{"compound": "N atom on Ir(111) precovered with 2.5 N,N′-dimethylacetamidinate (Me-amd) groups per nm²", "system": "1.61 nm² cell, Me-amd: N,N'-dimethylacetamidinate", "method": "rev-vdW-DF2", "remark": "this method missed its lab check on clean surfaces", "formation energy ΔEf with respect to gaseous NH₃ and H₂ [eV]": 0.48}
{"compound": "BHOC(CH₃)(CHC(CH₃)(O)) on the (100) surface of rhodium", "method": "rev-vdW-DF2", "remark": "this method missed its lab check; a bond is so stretched that an adsorbate may be little more than its pieces; some starts fell apart, so it may be short-lived", "formation energy relative to BH₃(g), H₂O(g), CH₄(g) and H₂(g) [eV]": 1.52}